DFT results

Calculations on fcc Rh Σ9 (114)[1-10] symmetrical tilt grain boundary with Ag impurity (solute on the Rh site 0.7 Å away from the interface plane, boundary area of 1.23 nm² per solute atom) with r²SCAN (remark: this method missed its lab check) yield a segregation energy relative to a substitutional site in bulk Rh (negative = favorable segregation) of -0.09 eV. With GGA-PBEsol, we obtain for Pd segregant at the O-terminated Rh(111)/SiO$_2$(0001) coincidence interface (SiO$_2$ as α-quartz) (solute coverage 1 atom per 0.81 nm², 13:4 coincidence cell, 13.9° rotation, SiO$_2$ strained -1.5% and -1.5%) (remark: not checked against measurements; an idealized interface, with no sites tried inside the SiO2) an impurity segregation energy from substitutional solution in bulk rhodium, energetically most favourable site (negative if bound) of -0.51 eV.